[r²SCAN] Be2 F8 Li3 Na1 (Pmma): density = 2.56 g/cm³, cohesive energy = 4.74 eV/atom
[r²SCAN] Ca3 Hf5 N8 (R-3m): density = 9.37 g/cm³, energy above competing phases = 19 meV/atom, cohesive energy = 6.60 eV/atom, states at Fermi level = 0.13 per eV per atom
[a fit to the RPA's screening (on r²SCAN's bands)] B3 C1 Na1 (Pnma): inverse range of the screening = 1.38 Å⁻¹
[HSE] Ca1 N3 Nb1 O3 Sc1 Ta1 (R3): volume = 12.0 Å³/atom
[r²SCAN+rVV10] Ca2 Pb1 S3 (P-3m1): density-of-states mass of the electrons = 2.68 mₑ, density-of-states mass of the holes = 0.63 mₑ, electrons' least distance to the next band, among the states near their edge = 0.29 eV, electron mass in the lightest direction = 0.71 mₑ, distance from the electrons' edge to the other spin's = 0.00 eV, electrons' distance to the next band at their edge = 0.29 eV
[r²SCAN] LiLuMg2Cd4Te8 (P3m1): shear modulus = 12 GPa, Young's modulus = 31 GPa
[LDA] Bi2 In1 (P-3m1): shear modulus = 17 GPa, Young's modulus = 46 GPa
[r²SCAN] As2 Cd3 Hg1 In2 S4 (213) (Pm): surface energy = 0.45 J/m2
[r²SCAN] calcium yttrium aluminate (CaYAlO4) (I4mm): volume = 11.2 Å³/atom
[r²SCAN] Be4 Mo1 O7 (P6_3mc): computed band gap = 2.26 eV
[phonons alone in r²SCAN, at 300 K] Mo1 N3 V2 (P-6m2), spin-orbit: if heavy: phonon-limited resistivity at 300 K in r2SCAN, with any correction for spin-orbit coupling = 18.19 μΩ cm, mean free path of electrons at 300 K in r2SCAN, with any correction for spin-orbit coupling = 8.0 nm
[r²SCAN] Cd1 Mn4 S5 (I4/m): bulk modulus = 84 GPa